Computed values

| Compound | Space group | Method | Bulk modulus K [GPa] |
|---|---|---|---|
| CaLi₂Ga | No. 225 | DFT (PBEsol) | 31 |